Computed values

compound & symmetry & case & functional & result \\
\hline
BaMgAu2Al & I-4m2 & 197Au Mössbauer spectrum & DFT-r2SCAN & gold quadrupole splitting Δ 1.94 mm/s; EFG V_zz (Au) 18.0 ×10²¹ V/m²; asymmetry parameter η of the Au EFG tensor 0.31 \\
La4PtSn3 & #25 & - & DFT-r2SCAN & EFG V_zz (Pt) 20.2 ×10²¹ V/m²; asymmetry parameter η of the Pt EFG tensor 0.16 \\